Simulation summary

Within r²SCAN, Sr3In4O9 (space group R3, rhombohedral) is found to have an atomic volume of 14.7 Å3/atom.

PbCl4 (space group I-42m, tetragonal) (pressure: 4.5 GPa) was studied in HSE06+D3, where its cell parameter a equals 4.961 angstrom, its c equals 10.23 angstrom, its mass density equals 4.602 g/cc, its nearest-neighbor distance averaged over all atoms equals 2.359 angstrom, its shortest Cl nearest-neighbour distance equals 2.359 angstrom and its maximum first-shell Cl–neighbour separation r_max equals 2.359 angstrom.

TaRhGe (space group F-43m, cubic) was studied in LDA, where its atomic volume equals 16.9 Å3/atom.

Within HSE06, IrRhHgGa (space group F-43m) is found to have an atomic volume of 15.3 Å3/atom.

AuInGa2 (space group P4/mmm) (on the lattice of AuInSn2) was studied in PET-OMat-S (machine-learned potential) (remark: without LO-TO splitting), where its highest-frequency Γ mode without LO–TO splitting equals 112 cm-1.

Within PBEsol, TiGe (space group P2_13, cubic) is found to have an atomic volume of 15.9 Å3/atom.

Within HSE06, Mg3ZrAu4 (space group Im-3m) (on the lattice of Mg3ZrIr4) is found to have a computed energy gap of 0.00 eV.

Ba3Pd3Zn3Ga2Si (space group Cm, monoclinic) was studied in PBEsol (remark: doubtful), where its E_mix (ref. BaPdZnGa and BaPdZnSi, both R3m) equals 3.573 meV/atom.